Computed values

## InGaZnO4 in a low-density amorphous state at 4.75 g/cm³, H atom (neighbours Ga at 1.57 Å (which has 3 O), In at 2.28 Å (4 O); nearest O at 2.45 and 2.66 Å) at interstitial H (charge -1; as H on metal; nearest metals Ga at 1.6 Å, In at 2.3 Å, Zn at 2.7 Å, Ga at 3.0 Å and Ga at 3.0 Å)
DFT (r2SCAN) results
remark: such values missed their lab check, which had only other elements; a learned potential made the glass; usually not the lowest form at this charge; includes a lasting rearrangement of the glass
quadrupole coupling C_Q of ²H: 0.069 MHz
field-gradient asymmetry η: 0.17